First-principles data

* hexagonal columbium carbide (P6<sub>3</sub>/mmc, No. 194): DFT (r2SCAN) energy above the convex hull of competing phases 113 meV atom⁻¹, electronic DOS g(E<sub>F</sub>) 0.38 per eV per atom